First-principles data

Eliashberg theory (on r²SCAN's linear response, with PBEsol's spin-orbit correction) run on Sc3Te2Se2 in C2/m, no. 12 finished: r2SCAN electronic specific heat coefficient γ, including any spin-orbit correction = 9.47 mJ/(mol K²), anisotropic Eliashberg Tc with the r2SCAN functional (incl. SOC correction, if any) = 0.0 K, electron-phonon coupling constant λ = 0.30, T_c (isotropic Migdal–Eliashberg) = 0.0 K, r2SCAN λ⟨ω²⟩ with spin-orbit correction where applied = 108 meV², logarithmic average phonon frequency ω_log in r2SCAN, including any spin-orbit correction = 16.0 meV